Within r2SCAN+rVV10, CaO₄Y₂ (100) in Fd3̄m, no. 227 is found to have a semilocal electron affinity of 0.54 eV and a semilocal ionisation energy of 5.32 eV.
Al₄As₄CdS (112̄0) in R3m, no. 160 was studied in r2SCAN+rVV10, where its semilocal electron affinity equals 3.70 eV and its semilocal ionisation energy equals 5.59 eV.
Within r²SCAN, the (110) surface of Ca2Al2O5 in Ima2 (remark: about 2.1 eV more on a face of like energy) is found to have a semilocal electron affinity of -0.20 eV and a semilocal ionisation energy of 4.14 eV.
Na₂O₇P₂Pd (100) in C2/c, no. 15 was studied in r2SCAN+rVV10 (remark: about 2.0 eV more on a face of like energy), where its semilocal electron affinity equals 3.49 eV and its semilocal ionisation energy equals 5.50 eV.
As₂ClNd₅O₁₀ (001) in C2/m, no. 12 was studied in r2SCAN+rVV10 (remark: 4f levels left out), where its semilocal electron affinity equals 2.15 eV and its semilocal ionisation energy equals 5.74 eV.
Within r2SCAN+rVV10, In₃N₄Y (111̄) in Cm, no. 8 (remark: from the mean of two faces 1.9 eV apart) is found to have a semilocal electron affinity of 4.17 eV and a semilocal ionisation energy of 4.83 eV.
Experiment gives SiO2 (amorphous) an ionisation energy of 9.4 eV. Experiment gives SiO2 (phase not stated) an electron affinity of 0.9 eV. A (101) slab of low cristobalite (silicon(IV) oxide) was studied in r2SCAN+rVV10 (remark: about 0.7 eV more on a face of like energy), where its semilocal electron affinity equals 2.31 eV and its semilocal ionisation energy equals 8.66 eV.
zinc orthosilicate phase II (110) was studied in r2SCAN+rVV10 (remark: about 1.3 eV less on a face of like energy), where its semilocal electron affinity equals 4.72 eV and its semilocal ionisation energy equals 8.11 eV.